First-principles data

- amorphous SiO2 surface with 4.1 OH groups per square nanometer, reaction (O)2AlCl* + H2O → (O)2Al(OH)* + HCl (co-reactant's ligand exchange; following O-H* + AlCl3 → O-AlCl2* + HCl and then O-H* + O-AlCl2* → (O)2AlCl* + HCl; the grafted Al is bonded to two O and one OH of the surface), slab area 1.45 nm² per cell: r²SCAN+rVV10 (remark: one patch of a glass that a learned potential made) vacuum-aligned highest occupied eigenvalue of the initial slab -8.22 eV, slab ε_LUMO referenced to the vacuum level (before reaction) -2.37 eV, vacuum-aligned highest occupied eigenvalue of the slab in the final state without any gas-phase product -8.30 eV, slab LUMO energy relative to vacuum after the reaction step (any gaseous product removed) -2.22 eV
- (110)-oriented germanium in which every top surface atom carries one H atom, etch step (*Ge)(*GeH)2Ge• + CH3Cl(g) → (*Ge)(*GeH)2GeCl + CH3(g) (the dangling bond taking Cl from CH3Cl), supercell cross-section 1.36 nm²: r²SCAN+rVV10 (remark: its k-points omit Γ, so the gap may be too wide) pre-reaction highest occupied energy level of the slab with respect to vacuum -4.88 eV, position of the slab's lowest empty level prior to reaction, with the vacuum level set to zero -4.07 eV, vacuum-aligned highest occupied level of the product slab, free of gaseous products -5.20 eV
- aminated monoclinic HfO2(001), with 3.8 bridging NH2 and 3.8 bridging OH per nm², reaction N-H* + ZnEt2 → N-ZnEt* + C2H6 (first ligand exchange), slab area 1.06 nm² per cell: r²SCAN+rVV10 vacuum-aligned highest occupied eigenvalue of the initial slab -6.02 eV, slab ε_LUMO referenced to the vacuum level (before reaction) -1.79 eV, out-of-plane dipole moment change per cell from the starting surface to the transition state (outward positive) -0.04 e Å
- amorphous Si2N2O with NH2, OH and NH surface densities of 1.7, 3.4 and 3.4 nm⁻², respectively, etch step (*N)(*O)2Si(NH2) + HF(g) + HF(g) → (*O)2SiF(NH2) + *NH + HF(g) (HF breaking the Si-N back bond, with a second HF as the proton's relay), at the Si atom initially bonded to two O (1.63, 1.64 Å) and two N (1.71, 1.72 Å), 1.72 Å bond cleaved, 1.18 nm² surface cell: r²SCAN+rVV10 (remark: one patch of a glass that a learned potential made; one site of one small amorphous model; the surface is metastable, as it has a lower form) pre-reaction highest occupied energy level of the slab with respect to vacuum -5.58 eV, position of the slab's lowest empty level prior to reaction, with the vacuum level set to zero -1.15 eV
- hydroxylated α-Al2O3(0001), with 15.3 bridging OH per nm², reaction O-H* + (O)2GaMe* → (O)3Ga* + CH4 (later ligand exchange; following O-H* + GaMe3 → O-GaMe2* + CH4 and then O-H* + O-GaMe2* → (O)2GaMe* + CH4; the grafted Ga is bonded to two O and one OH of the surface), slab area 1.37 nm² per cell: r²SCAN+rVV10 vacuum-aligned highest occupied eigenvalue of the slab in the final state without any gas-phase product -5.84 eV, slab LUMO energy relative to vacuum after the reaction step (any gaseous product removed) -0.75 eV, reaction-induced change in the cell's outward surface dipole, with any gaseous byproduct removed, relative to the surface before the step -0.07 e Å
- β-Si3N4(0001) with 6.0 NH2 and 6.0 NH per nm², reaction N-Zr(C5H5)(NMe2)2* + NH3 + NH3 → N-Zr(C5H5)(NH2)(NMe2)* + HNMe2 + NH3 (co-reactant's ligand exchange; following N-H* + ZrCp(NMe2)3 → N-Zr(C5H5)(NMe2)2* + HNMe2; the grafted Zr is bonded to one NH of the surface), 1.50 nm² cell: r²SCAN+rVV10 vacuum-aligned highest occupied eigenvalue of the initial slab -4.34 eV, slab ε_LUMO referenced to the vacuum level (before reaction) -0.77 eV, out-of-plane dipole moment change per cell from the starting surface to the transition state (outward positive) -0.28 e Å, transition-state Hirshfeld charge of the reacting zirconium atom 0.94 e
- unpassivated Si0.5Ge0.5(100), p(2×2) buckled-dimer reconstruction, etch step XeF2(g) → F (on 1 Si) + XeF (on 1 Ge) (XeF2 breaking its Xe-F bond), supercell cross-section 1.22 nm²: r²SCAN+rVV10 (remark: its k-points omit Γ, so the gap may be too wide; one random arrangement of the alloy) pre-reaction highest occupied energy level of the slab with respect to vacuum -5.29 eV, position of the slab's lowest empty level prior to reaction, with the vacuum level set to zero -4.72 eV